a-InGaZnO4, O atom (bonded to 2 In, 1 Ga and 1 Zn; 3.59 Å from the defect) at an O vacancy (charge 0; the missing O was bonded to 3 In and 1 Zn; nearest metals In at 1.5 Å, In at 2.0 Å, In at 2.4 Å, Zn at 2.5 Å and Zn at 3.1 Å) / HSE06 on r2SCAN geometries (remark: such values missed their lab check; a learned potential made the glass) / ¹⁷O quadrupolar coupling constant C_Q: -3.18 MHz